Computed values

Within r²SCAN, the (111) surface of Ag3BiSe4 (space group C2/m) is found to have a γ_surf of 0.4 J m⁻².
Within r²SCAN, the (013) surface plane of HfCrSi (space group Pnma) is found to have a γ_surf of 2.3 J m⁻².
Within DFT-LDA, the (001) surface plane of Ti6Ge5 (space group Ibam) is found to have a γ_surf of 2.0 J m⁻².
Within r²SCAN, the (121) surface plane of neodymium gallium oxide (space group Pnma) is found to have a γ_surf of 1.3 J m⁻².